Q: What does r²SCAN give for neutral V_{Fe} (12-fold site) in YTi2Fe9 (R-3m) (supercell of 36 atoms) (remark: doubtful)?
A: The density of states within about 0.4 eV of the Fermi level is 0.585 states/eV per atom, the spin polarisation near the Fermi level is -34.44 %, the net spin moment of the cell is 52.03 μB and the largest spin moment on one atom is 2.724 μB.

Task: estimate the optB88-vdW result for the (110) surface of AuGeP2 (I-42d) (7.8 Å film).
Answer: ionization energy 5.34 eV

Q: What does PBEsol give for a neutral O vacancy in KLaO2 (P63/mmc) (32-atom cell, from the pure elements)?
A: The formation energy is 6.48 eV.

Task: estimate the r²SCAN+rVV10 result for neutral V_{Ba} (next to 4 Se and 2 Te) in ordered BaSe0.5Te0.5 (P4/mmm) (supercell of 32 atoms) (remark: doubtful: the moment doesn't fit the electron count, so bands are partly filled on this k-mesh).
Answer: net spin moment of the cell 1.787 μB and largest spin moment on one atom 0.253 μB